BaLaScZrO$_{6}$ (space group Pc) was studied in r2SCAN meta-GGA, where its bulk modulus equals 154 GPa.
Within GGA-PBEsol, La4O5 (space group I4/m) is found to have an average volume per atom of 18 A^3/atom.
Within Boltzmann equation in r2SCAN, Rb2HgZn2GeTe6 (space group C2/c) (temperature: 300) is found to have a directionally averaged lattice thermal conductivity κ$_{L}$ at 300 K from the r2SCAN phonon BTE of 0.29 W m⁻¹ K⁻¹, a smallest principal value of the lattice thermal conductivity tensor at 300 K from the Boltzmann transport equation with r²SCAN of 0.21 W m⁻¹ K⁻¹, a lattice thermal conductivity anisotropy ratio κ$_{max}$/κ$_{min}$ at 300 K (BTE, r2SCAN) of 1.66, a mean relative phonon linewidth at 300 K (r2SCAN) of 5.4 % and a r2SCAN coherence fraction κ$_{C}$/(κ$_{P}$ + κ$_{C}$) at 300 K of 48 %.
Within r2SCAN meta-GGA, YZr$_{3}$In$_{2}$ (space group P4/mmm) is found to have a formation energy from the elements of -0.3 eV/atom.
Within Slack's formula on r2SCAN+rVV10's elastic constants, WBSe$_{3}$ (space group R3m) is found to have a lattice thermal conductivity estimated with the Slack equation at 300 K of 4.5 W m⁻¹ K⁻¹.
Within HSE06 hybrid DFT, Zr$_{2}$N$_{2}$Te (space group P6$_{3}$/mmc) is found to have an average volume per atom of 16 A^3/atom.
Cu4TiS4 (space group I-42m) (element: Cu) was studied in harmonic phonons in HSE06 (as a correction to r2SCAN's), where its lowest ω$_{opt}$(Γ) from HSE06 (< 0 if imaginary) equals 77 cm⁻¹, its HSE06 hybrid-functional frequency of the top Gamma-point mode excluding the LO shift equals 439 cm⁻¹, its wavenumber of the softest cell-doubling phonon with the HSE06 hybrid functional (negative when imaginary) equals 48 cm⁻¹, its minimum phonon frequency ω$_{min}$ from the HSE06 hybrid functional (negative if imaginary, otherwise 0) equals 0 cm⁻¹, its maximum phonon frequency (HSE06) equals 459 cm⁻¹ and its average vibrational frequency calculated with the HSE06 hybrid functional equals 205 cm⁻¹.
Within HSE06 hybrid DFT, AuScS$_{2}$ (space group R$\bar{3}$m) is found to have a calculated smallest direct gap of 3.00 eV and a bandgap calculated with spin–orbit coupling (SOC) of 1.93 eV.
technetium tribromide (TcBr$_{3}$) (space group Pmmn) was studied in r2SCAN+rVV10, where its largest atomic magnetic moment equals 1.01 Bohr magnetons, its spontaneous magnetization equals 0.00 T and its energy advantage of parallel spin alignment over the best alternative arrangement equals -31 meV per magnetic atom.
Within HSE06 hybrid DFT, TlBaAsO4 (space group Pnma) is found to have a calculated energy gap of 4.9 eV.
The (010) surface of GaAsO4 (space group Cmmm) was studied in r2SCAN meta-GGA, where its specific surface energy equals 0.5 J/m2.
Within r2SCAN meta-GGA, the (11-20) surface of La3Th4N7 (space group R3) is found to have a specific surface energy of 1.4 J/m2.
CaZnO$_{2}$ (space group Cmc2$_{1}$) was studied in r2SCAN meta-GGA, where its crystallographic density D$_{x}$ equals 4.67 g cm⁻³ and its cohesive energy equals 4.67 eV/atom.
Within r2SCAN+rVV10, Mg$_{3}$GeTe (space group R3m) is found to have a formation energy from the elements of -0.5 eV/atom.
La$_{3}$Au$_{3}$Bi$_{3}$As (space group R3c) was studied in HSE06 hybrid DFT, where its calculated smallest direct gap equals 0.89 eV, its crystallographic density D$_{x}$ equals 10.62 g cm⁻³ and its energy relative to the most stable decomposition products equals 37 meV/atom.
MnGeO4 (space group P2/c) was studied in r2SCAN meta-GGA, where its formation energy from the elements equals -1.9 eV/atom.
Sc$_{4}$Hf$_{2}$Tc$_{3}$Al$_{3}$ (space group P$\bar{3}$m1) was studied in r2SCAN meta-GGA, where its magnetization M equals 0.0 μB/atom.
NiTe2 (space group Pa-3) was studied in r2SCAN meta-GGA, where its crystallographic density D$_{x}$ equals 7.70 g cm⁻³, its cohesive energy equals 3.23 eV/atom and its density of states at the Fermi level equals 0.16 per eV per atom. In the lab, NiTe2 (hexagonal, P-3m1) shows a density of 7.575 g/cm³ (300 K).
PtTiO4 (space group P21/m) was studied in r2SCAN meta-GGA, where its average volume per atom equals 12 A^3/atom.
RbTiO(NO3)3 (space group P21) was studied in r2SCAN+rVV10, where its average volume per atom equals 14 A^3/atom.
Within r2SCAN meta-GGA, ZnCo$_{2}$S$_{4}$ (space group Fd$\bar{3}$m) is found to have a magnetization M of 0.0 μB/atom.
Within r2SCAN+rVV10, a (310) slab of Y$_{4}$CoSc$_{3}$W$_{4}$O$_{24}$ (space group P1) (NSP calculation) is found to have a specific surface energy of 1.3 J/m2.
Within r2SCAN meta-GGA, Cs$_{5}$Ag$_{2}$PO$_{4}$ (space group P$\bar{4}$2m) is found to have a crystallographic density D$_{x}$ of 4.49 g cm⁻³, an energy relative to the most stable decomposition products of 130 meV/atom and a cohesive energy of 3.43 eV/atom.
The (110) surface of Mo2TcSi (space group P42/mmc) was studied in r2SCAN meta-GGA, where its specific surface energy equals 2.4 J/m2.
SrCuO2 (space group Cmcm) was studied in r2SCAN+U with independent particles and r2SCAN+U's gap, where its ion-clamped dielectric constant within the independent-particle approximation (IPA) equals 5.24, its α at λ = 589 nm equals 33.61 per μm and its theoretical maximum solar cell efficiency for a film 50 nm thick equals 17.9 %.
BNH (space group C2/m) was studied in r2SCAN+rVV10, where its magnetization M equals 0.0 μB/atom.
KNa$_{2}$Pb$_{3}$Mg$_{3}$In$_{3}$Se$_{12}$ (space group P2/m) was studied in r2SCAN meta-GGA, where its magnetization M equals 0.0 μB/atom.
MgSi$_{2}$P$_{2}$Cl$_{2}$ (space group R$\bar{3}$m) was studied in HSE06 hybrid DFT, where its calculated smallest direct gap equals 2.70 eV.
Within r2SCAN meta-GGA, Ni$_{2}$Sc$_{8}$N$_{8}$H (space group C2/m) is found to have a magnetization M of 0.0 μB/atom.
Within r2SCAN meta-GGA, manganese silicon nitride (MnSiN$_{2}$) (space group Pmc2$_{1}$) is found to have a largest atomic magnetic moment of 3.75 Bohr magnetons, a spontaneous magnetization of 0.00 T and an energy advantage of parallel spin alignment over the best alternative arrangement of -369 meV per magnetic atom.
AgCuWTe$_{4}$ (space group I222) (temperature: 600, bands: hse06, carriers: holes, doping: 19) was studied in perturbation theory (r2SCAN), where its ε$_{∞}$ used in AMSET equals 8.8.
Cs$_{4}$HgZnP$_{2}$ (space group R$\bar{3}$m) (temperature: 300) was studied in Boltzmann equation in r2SCAN, where its r2SCAN BTE mode-averaged phonon linewidth normalized by frequency at 300 K equals 17.52 %.